As5 S1 Y6 (space group C2/m, monoclinic), +2% biaxial strain in the (001) plane by DFT (LDA) → electronic density of states near the Fermi level (within about 0.4 eV) 0.180 states/eV per atom
Be2 Mg1 S3 (space group Cc, monoclinic) by SCAN → median photon energy of the optical transitions 7.793 eV
HfTi5Ga4 (space group P4/m), on the lattice of HfTi5Si4 by mBEEF → calculated energy gap 0.00 eV
Cs1 K1 Pd1 Si2 (space group P3m1, trigonal), on the lattice of CsRbPdSi2 by DFT (LDA) → isotropic shear modulus μ (Hill approximation) 8.61 GPa, Hill Young's modulus E$_H$ 22.57 GPa, elastic constant C$_{11}$ 18.39 GPa, elastic constant C$_{12}$ 8.54 GPa, elastic constant C$_{13}$ 3.28 GPa
B1 C2 Ni3 Sc6 Zn3 (space group C2/m, monoclinic) by DFT-r2SCAN → heat of formation -0.42 eV atom⁻¹
Co3CuInSn (space group P3m1) by AM05 → electronic density of states near the Fermi level (within about 0.2 eV) 0.634 states/eV per atom
YCoZn4 (space group F-43m) by r²SCAN+rVV10 → V/N 15.0 Å³ per atom
LaSc2Si4 (space group Immm), -1.5% biaxial strain in the (001) plane by DFT-r2SCAN → longest Sc–X distance (X = first-shell neighbor) 2.850 Å, lattice strain perpendicular to the (001) planes 0.655 %
Au1 Cu1 Y4 Zn2 (space group Pmm2, orthorhombic) by DFT-HSE06 → calculated energy gap 0.00 eV
ZnSnSb2 (space group I-42d), -1.5% uniaxial strain along [100] by DFT (LDA) → V/N 29.9 Å³ per atom
Pb2 Se4 Sn1 Zn1 (space group Pm, monoclinic) by DFT-HSE06 → mass density 5.938 g cm⁻³, mean distance to the closest neighbouring atom 2.628 Å, unit cell dimension a 7.193 Å, length of lattice vector b 4.015 Å, length of lattice vector c 9.249 Å, lattice parameter β (conventional cell) 106.8 degrees
Fe6PtPd (space group Fm-3m) by WC → V/N 12.4 Å³ per atom